Computed values

gas-phase reaction YCl3(NHMe2) → YCl3 + HNMe2 / ωB97M(2)//PBE0-D3(BJ) (remark: not checked against measurements) / bond dissociation energy at 298 K (as an enthalpy) 165.4 kJ/mol
two-atom system of uncharged Br and Ag in free space, lowest electronic state found, classical scattering by the repulsive part of the potential, by centre-of-mass energy / scalar-relativistic Hartree-Fock (remark: not checked against measurements) / transport cross-section σ_tr at E = 100 eV 4.64 Å² / transport cross-section σ_tr at E = 300 eV 3.00 Å² / transport cross-section σ_tr at E = 1000 eV 1.69 Å² / transport cross-section σ_tr at E = 3000 eV 0.876 Å²
O-deficient Sc-doped monoclinic ZrO2 (P21/c), 6.25% of cations replaced by Sc, 1.56% of O sites vacant to balance the dopant and 1.56% more vacant and uncompensated, stress-free, one quasi-random Zr30Sc2O62 cell / r2SCAN+rVV10 / monoclinic angle 99.1 ° / volume per cation site 34.95 Å³
a single Ru adatom at a B step (with a triangular microfacet) of Cu(111) / PBEsol (remark: the adatom is metastable, as it's lower once it enters or rearranges the surface) / adatom energy at the step bottom relative to the terrace -1.139 eV
hydroxylated monoclinic HfO2(-111) surface (2.3 terminal OH/nm², 2.3 bridging OH/nm²), C atom (in C2H6HfO2; bonded to 3 H and O; C-O 1.43 Å) of the adsorbed product of the step O-H* + O-Hf(OMe)3* → (O)2Hf(OMe)2* + MeOH (earlier: Hf(OMe)4 monomer binds at O-H and loses OMe as MeOH), coverage 0.76 per nm² / PBEsol ΔSCF on r2SCAN+rVV10 geometries (remark: not checked against measurements; the product may have lower forms) / binding-energy shift of the C 1s photoemission line relative to C attached to 3 H and one O in gaseous tetramethoxyhafnium -1.14 eV
zinc-blende GaP [F-43m], interstitial Ga, charge +2, spin 1/2, about Td symmetry, nucleus: P with 4 Ga at 2.33 to 2.37 Å, 4.57 Å from the atom with the most spin, mean of 12 alike / HSE06 (remark: the isotropic part lacks core polarization) / isotropic component of the phosphorus-31 hyperfine tensor 10.5 MHz / anisotropic part of the ³¹P hyperfine tensor, (A∥ − a_iso)/2 2.14 MHz
Si(100)-(2×1), with one Cl on each dimer atom, recoil ejection of Cl from the surface, kick 25° from the outward normal at a random open azimuth to the Cl atom, which has 1 Cl-Si bond to the surface and is outermost, 1.18 nm² cell at 0 K / r2SCAN molecular dynamics (remark: not checked against measurements) / estimated outward translational energy of the desorbed Cl atom after a recoil of 5.119 eV 0.21 eV / estimated outward translational energy of the desorbed Cl atom after a recoil of 6.609 eV 1.62 eV
monoclinic ZrO2 [P21/c], interstitial H, charge +1, no free-carrier scattering, 1e20 defects/cm³ / HSE06 (partly with r2SCAN force constants) + T-matrix and Boltzmann transport (remark: the same calculation in r2SCAN missed its lab check on dopants that give free carriers; the defect's scattering is probably a little low; the host's anharmonic force constants fit less well than usual) / mean phonon scattering rate at 1.5 THz due solely to defect-induced IFC changes 0.24 ns⁻¹ / mean phonon scattering rate at 2 THz due solely to defect-induced IFC changes 0.79 ns⁻¹ / mean phonon scattering rate at 3 THz due solely to defect-induced IFC changes 5.8 ns⁻¹ / mean phonon scattering rate at 4 THz due solely to defect-induced IFC changes 18 ns⁻¹ / mean phonon scattering rate at 6 THz due solely to defect-induced IFC changes 36 ns⁻¹ / mean phonon scattering rate at 8 THz due solely to defect-induced IFC changes 44 ns⁻¹
Ga2O3 [C2/m], β-gallia-type structure, axes b < c < a, β = 104°, in biaxial tension in (010), equal strains in the plane, free along its normal / HSE06 on r2SCAN geometries (remark: past the first instability in r2SCAN; on a coarse k-mesh that may miss the band edges) / E_g at σ_max(r2SCAN) 2.84 eV
single Rh atom on freestanding 1T-SnS2 monolayer with one S vacancy in the top S layer, at the transition state for passing through / r2SCAN+rVV10 / atom height above the monolayer mid-plane 0.61 Å / q_Bader(Rh) -0.24 e / Hirshfeld-partitioned spin magnetization on Rh 0.66 μB / total magnetic moment 1 μB / closest Rh–Sn distance 2.48 Å / deformation energy of the sheet 0.87 eV
beta-Si3N4 [P6_3/m], (B_Si–V_N) defect complex, charge -1, spin 1/2, on the N site with 3 Si at a mean 1.73 Å, about Cs symmetry, nucleus: N with 3 Si at 1.71 to 1.80 Å, 1.8 Å from the atom with the most spin, mean of 2 alike / HSE06 (remark: this charge is never the stable one) / ¹⁴N isotropic hyperfine coupling constant 22.8 MHz / dipolar hyperfine coupling T of ¹⁴N (A∥ = A_iso + 2T) 1.37 MHz / C_Q(¹⁴N) -2.25 MHz / η_EFG 0.13 / local spin population from Voronoi analysis 0.035 electrons / PAW-sphere s spin population of the atom 0.007 electrons
α-CaF2, Li_i, in the growth that favours it most, with chemical potentials relative to the elements of 0 eV for Li / r2SCAN with HSE06 band edges (remark: a lower state may be missing; not checked against measurements) / formation energy in the +1 charge state with the Fermi level at the valence band maximum -6.03 eV / E_form (E_F at midgap) -1.31 eV